First-principles data

An O atom (of a hydroxyl; neighbours In at 2.23 Å (which has 6 O), In at 2.24 Å (6 O), Zn at 2.34 Å (6 O); H at 0.974 Å; 0.97 Å from the defect) at interstitial H (charge +1; as a hydroxyl; nearest metals In at 2.4 Å, Zn at 2.5 Å, Zn at 2.6 Å, In at 2.6 Å and In at 2.6 Å) in amorphous In-Ga-Zn oxide (In:Ga:Zn = 3:1:1) was studied in DFT-r2SCAN (remark: such values missed their lab check; a learned potential made the glass), where its ¹⁷O quadrupole coupling C_Q (eQV_zz/h) equals -5.79 MHz and its EFG tensor asymmetry equals 0.16.
An O atom (bonded to 2 In and 1 Ga; 2.84 Å from the defect) at interstitial H (charge -1; as H on metal; nearest metals Zn at 1.7 Å, In at 1.8 Å, Ga at 2.8 Å, In at 3.3 Å and In at 3.4 Å) in amorphous 4:1:1 indium-gallium-zinc oxide was studied in DFT-r2SCAN (remark: not checked against measurements; a learned potential made the glass; usually not the lowest form at this charge; without the cell's charged background, about 0.2 eV higher per unit of positive charge; with the core hole its sign may differ), where its initial-state chemical shift of the O 1s binding energy from its mean in the defect-free film equals -0.20 eV and its initial-state ΔBE(O 1s) vs. the same atom without the defect equals -0.09 eV.
a single W adatom on Cu(100) with Pt in a quarter of its top layer was studied in r²SCAN+rVV10 (remark: a lower site may have been missed; functionals disagree on its spin; the added element's arrangement is assumed), where its distance to the closest Cu atom at the transition state for the easiest surface hop equals 2.33 angstrom, its adatom height at the transition state of the easiest hop, relative to the clean surface's outermost atom equals 1.44 angstrom, its Bader charge at the transition state for the most favourable hop equals 0.66 e and its Hirshfeld spin moment (absolute value) of the diffusing adatom at the top of the lowest hopping barrier equals 2.38 μ_B.
A Ga atom (bonded to 4 O at 1.81 to 1.86 Å) in Ga2O3 in the amorphous phase (pristine structure from quench run 7) was studied in DFT-r2SCAN (remark: such values missed their lab check; a learned potential made the glass), where its ⁷¹Ga QCC (C_Q) equals 16.8 MHz and its EFG tensor asymmetry equals 0.65.
An O atom (neighbours Ga at 1.95 Å (which has 3 O), Zn at 1.96 Å (4 O), Ga at 1.96 Å (5 O), Zn at 2.07 Å (4 O); 3.03 Å from the defect) at an O vacancy with one H 2.8 Å away (charge -1; as H on metal; the missing O was bonded to 1 Ga and 2 Zn; the metals nearest to the vacant site are Zn at 1.5 Å, Ga at 1.6 Å, Zn at 1.9 Å, Zn at 3.2 Å and Zn at 3.5 Å) in amorphous GaZnO_x (Ga/Zn = 1/5) was studied in LAK on r²SCAN geometries (remark: such values missed their lab check; a learned potential made the glass; metals trap two of the electrons, and in HSE06 such forms are almost never as stable as charge +1), where its ¹⁷O quadrupole coupling C_Q (eQV_zz/h) equals -3.28 MHz and its EFG tensor asymmetry equals 0.84.
An O atom (bonded to 2 In and 1 Ga; to 3 In and 1 Ga without the defect; 3.86 Å from the defect) at an O vacancy with one H 2.3 Å away (charge -1; as H on metal; the missing O was bonded to 2 In and 2 Ga; the metals nearest to the vacant site are In at 1.8 Å, Ga at 2.2 Å, In at 2.4 Å, Ga at 2.4 Å and In at 2.8 Å) in amorphous 3:2:1 indium-gallium-zinc oxide was studied in LAK on r²SCAN geometries (remark: such values missed their lab check; a learned potential made the glass; metals trap two of the electrons, and in HSE06 such forms are almost never as stable as charge +1), where its ¹⁷O quadrupole coupling C_Q (eQV_zz/h) equals 4.20 MHz.
A surface Zn atom (bonded to 2 O and 2 F, and to F of the adsorbate; 2.7 Å below the adsorbate-free surface's top heavy atom) beside reacted ClF3 (split into ClF2 (on O and Zn) and F (on Zn)) on fluorinated wurtzite ZnO(10-10), with 11.9 F per nm² (coverage 0.75 per nm²) was studied in HSE06 ΔSCF on r²SCAN+rVV10 geometries (remark: its lab check passed, but had no case like this; the surface is metastable, as it has a lower form; other products may be lower), where its binding energy offset of the zinc 2p3/2 photoemission peak from the substrate's own peak equals 1.02 eV.
Boron trapped by the aluminum vacancy in NbAl3 [I4/mmm] (lowest-energy Al site) was studied in DFT-r2SCAN (remark: not checked against measurements), where its log10 of the vacancy-to-host-atom ratio at which half of the boron is trapped at 100 °C equals -31.2, its log10 of the vacancy-to-host-atom ratio at which half of the boron is trapped at 400 °C equals -18.0 and its log10 of the vacancy-to-host-atom ratio at which half of the boron is trapped at 800 °C equals -11.9.
An ordered monolayer of the thiol C6HF5S (R-SH → RS* + H*, R = pentafluorophenyl, H* on a surface anion) on unfunctionalized GaN(10-10) was studied in r²SCAN+rVV10 on rev-vdW-DF2 geometries (remark: not checked against measurements; a small difference, which magnifies errors), where its reaction energy per additional molecule as coverage goes from 2.43 to 3.04 nm⁻² (negative if favourable) equals -3.6 eV and its reaction energy per additional molecule as coverage goes from 3.04 to 4.06 nm⁻² (negative if favourable) equals -2.4 eV.
the aqueous-phase Si-H oxidation of SiH3-H by H2O2 with HF (3 extra waters included explicitly, relative to the preassociated etchant at 1 M, single-step oxidation path) was studied in ωB97M-V/SMD//B3LYP-D4 (remark: this method missed its lab check), where its gas-phase electronic contribution to ΔG‡ at 25 °C equals 124.1 kJ mol⁻¹, its continuum solvation term of the activation Gibbs energy ΔG‡ at 25 °C equals -25.6 kJ mol⁻¹, its zero-point component ΔE_ZPE of the Gibbs activation energy at 25 °C equals 1.0 kJ mol⁻¹, its thermal enthalpy part of the Gibbs energy barrier at 25 °C equals -1.3 kJ mol⁻¹ and its entropic component of the activation free energy (−TΔS, 25 °C) equals 41.5 kJ mol⁻¹.
an O vacancy near the interface of Al-doped HfO2/SiO2 on Si(001) (0.8 Å into the amorphous SiO2 from interface 2, the first interface of SiO2 with HfO2, total charge 0, reaction: Si-Si + H2O → Si-OH + H-Si) was studied in HSE06 + transition-state theory with a kT/h prefactor (remark: one path at one site in one model; an end point may not be fully relaxed; may include a change elsewhere in the stack; not checked against measurements), where its log10 k_f (k_f in s⁻¹, ZPE-corrected) at 125 °C equals -5.5, its log10 k_f (k_f in s⁻¹, ZPE-corrected) at 400 °C equals 2.3, its zero-point-corrected log10 of the reverse reaction rate in s⁻¹ at 125 °C equals -22.3 and its zero-point-corrected log10 of the reverse reaction rate in s⁻¹ at 400 °C equals -7.7.
Hf0.5Zr0.5O2:Gd (Pca2₁, 12.5% cation-site substitution, 3.12% of O sites vacant for charge balance) ((001) layer under equibiaxial strain of -2%, one Hf14Zr14Gd4O62 special quasi-random cell, domain-wall-free switching through Pbcm with oxygen displaced across the cation layers) was studied in DFT-r2SCAN (remark: not checked against measurements), where its barrier height for polarization switching equals 180.8 meV per formula unit, its energy difference between the reversed and initial states at fixed dopant positions equals 27.7 meV per formula unit and its P_s = ΔP/2 along the c axis equals 70.6 μC cm⁻².
The reaction F* + H* → HF(g) (recombinative desorption) at neighbouring atoms of two dimers in one row (Ge-F and Sn-H) on otherwise hydrogen-covered germanium (001)-(2×1) surface (2.56 nm² supercell) was studied in transition-state theory on HSE06-D3(BJ)//r²SCAN+rVV10 (remark: r2SCAN+rVV10 missed its lab check on barriers), where its log k (base 10, s⁻¹), 300 °C equals -1.4, its log k (base 10, s⁻¹), 400 °C equals 0.8 and its log k (base 10, s⁻¹), 500 °C equals 2.4.
Within DLPNO-CCSD(T)/CBS//B3LYP-D4 plus ωB97M-V/SMD solvation, aqueous-phase silicon–nitrogen bond hydrolysis assisted by HF in silicon nitride modeled as the Si(OH)3-NH2 cluster (3 extra explicit H2O, [etchant] = 1 M, associative alternative to the lowest pathway found) (remark: this method missed its lab check; ωB97M-V's Si-N barriers are far below those from measured etch rates) is found to have a largest free energy barrier at 25 °C measured from the reactants or any preceding minimum of 21.1 kJ mol⁻¹.
TaSi2 [P6222] (C40, tension ∥ [0001], all other σ_ij = 0) was studied in DFT-r2SCAN, where its ΔV/V_0 at 15% tensile strain equals 9.6 %.
Within DFT-r2SCAN, a Zn atom (bonded to 4 O; 3.22 Å from the defect) at an O vacancy with one H 3.9 Å away (charge -1; as H on metal; the missing O was bonded to 3 Ga; the metals nearest to the vacant site are Ga at 1.3 Å, Ga at 1.5 Å, Zn at 1.8 Å, Zn at 3.2 Å and Zn at 3.3 Å) in amorphous GaZnO_x (Ga/Zn = 1/1) (remark: such values missed their lab check; a learned potential made the glass; metals trap two of the electrons) is found to have a zinc-67 quadrupolar coupling C_Q of -13.0 MHz and an EFG tensor asymmetry of 0.85.